Computed values

1. a-InGaZnO4 (cooling rate 3 K/ps), O atom (bonded to 2 Ga and 1 Zn; 2.88 Å from the defect) at interstitial H (charge +1; as a hydroxyl; nearest metals Ga at 2.3 Å, Ga at 2.7 Å, In at 2.8 Å, Zn at 2.9 Å and In at 3.0 Å): LAK on r2SCAN geometries (remark: such values missed their lab check; a learned potential made the glass; includes a lasting rearrangement of the glass; the sign means little, as η is near 1) C_Q (e²qQ/h) of ¹⁷O 5.70 MHz